Simulation summary

calcite-type ScBO3(10-14) surface in R-3c, No. 167 by r2SCAN meta-GGA -> surface energy per unit area 0.96 J/m²
tetragonal Tl2WO6(101) surface in P4_2/mnm, No. 136 by r2SCAN meta-GGA -> surface energy per unit area 0.77 J/m²
orthorhombic NiGe2O6(601) surface in Pnma, No. 62, no spin by r2SCAN meta-GGA (remark: may be polar) -> surface energy per unit area 1.32 J/m²
orthorhombic ZrMnGe(001) surface in Pnma, No. 62 by r2SCAN meta-GGA -> surface energy per unit area 2.02 J/m²
hexagonal Sc2WRe3(10-10) surface in P6_3/mmc, No. 194 by r2SCAN meta-GGA -> surface energy per unit area 2.67 J/m²
orthorhombic YCo4B2C(151) surface in Cmmm, No. 65 by r2SCAN meta-GGA -> surface energy per unit area 2.08 J/m²
MgHf2TaN4 in P4/mmm, (100) surface by r2SCAN meta-GGA -> surface energy per unit area 1.53 J/m²
cubic La4Rh7Ga6(110) surface in Im-3m, No. 229 by r2SCAN meta-GGA -> surface energy per unit area 1.23 J/m²
tetragonal TaNiPd2(101) surface in I4/mmm, No. 139, no spin by r2SCAN meta-GGA -> surface energy per unit area 2.48 J/m²
B2 IrAl(110) surface in Pm-3m, No. 221 by r2SCAN meta-GGA -> surface energy per unit area 1.97 J/m²
tetragonal Ta2Ir8Si(113) surface in P4/mmm, No. 123 by r2SCAN meta-GGA -> surface energy per unit area 2.73 J/m²
tetragonal Pt27Cu5(101) surface in P4/mmm, No. 123 by r2SCAN meta-GGA -> surface energy per unit area 1.89 J/m²
BaLaMgSbO6 in Pc, (010) surface by r2SCAN meta-GGA -> surface energy per unit area 1.34 J/m²
monoclinic Cs2Cu2MgI3Br3(10-1) surface in P2_1/m, No. 11 by r²SCAN+rVV10 -> surface energy per unit area 0.16 J/m²
tetragonal CoGa2Al2(100) surface in P4mm, No. 99, no spin by r2SCAN meta-GGA -> surface energy per unit area 0.72 J/m²
CoAlTe3 in R3m, (11-20) surface, no spin by r²SCAN+rVV10 -> surface energy per unit area 0.62 J/m²
trigonal PdPt3Bi4(11-21) surface in P-3m1, No. 164 by DFT (PBEsol) -> surface energy per unit area 0.83 J/m²
monoclinic MgZr2O5(001) surface in C2/c, No. 15 by r2SCAN meta-GGA -> surface energy per unit area 1.16 J/m²
La3GeC in Pnma, (102) surface by r2SCAN meta-GGA -> surface energy per unit area 0.85 J/m²
orthorhombic Ba4Nd2Cu5TaO14(001) surface in Pmm2, No. 25 by r2SCAN meta-GGA -> surface energy per unit area 1.02 J/m²
orthorhombic WNiPt(001) surface in Ama2, No. 40, no spin by r2SCAN meta-GGA -> surface energy per unit area 2.94 J/m²
cubic Cu3Ti2Ta2O12(211) surface in Pn-3, No. 201 by r²SCAN+U (remark: may be polar) -> surface energy per unit area 1.50 J/m²
CdAl16Sn7O32 in Pm, (201) surface by r2SCAN meta-GGA (remark: may be polar) -> surface energy per unit area 1.23 J/m²
tetragonal Zn2SiSe4(100) surface in I-42m, No. 121 by r2SCAN meta-GGA -> surface energy per unit area 0.37 J/m²